Task: estimate the PET-OMAD-S (machine-learned potential) result for Hf2Zr2TiN5 (I4mm).
Answer: ΔHf -1.9 eV atom⁻¹

Task: estimate the DFT (PBEsol) result for CdHgSSe (No. 156) (+0.8% uniaxial strain along [0001]).
Answer: mean transverse strain ε_trans -0.254 %

Q: What does PBE+U give for Ba₂MnOF₆ (No. 9)?
A: The cell parameter a is 11.46 Å, the unit cell dimension b is 9.421 Å, the cell parameter along the c axis is 7.047 Å and the lattice angle β of the conventional cell is 125.7 deg.

Q: What does PW91 give for Zr₆C₅N (No. 164) (remark: doubtful: it includes the strain energy of another functional's geometry)?
A: The ΔHf is -1.1 eV atom⁻¹.

Task: estimate the DFT (PBEsol) result for GeSiO₄ (No. 51).
Answer: ΔHf -2.0 eV atom⁻¹

Q: What does HSE06@PBE give for In₂AlPAs₂ (No. 8) (at 4.5 GPa)?
A: The calculated smallest valence-to-conduction band gap at the same k-point is 1.958 eV.

Q: What does DFT (PBE) give for GaScO₃ (No. 161) (+0.8% uniaxial strain along [11-20]) (remark: doubtful)?
A: The reciprocal of the direction-averaged inverse hole effective mass is 2.005 m0.

Task: estimate the WC result for WMoTe₄ (No. 187).
Answer: calculated smallest valence-to-conduction band gap at the same k-point 0.925 eV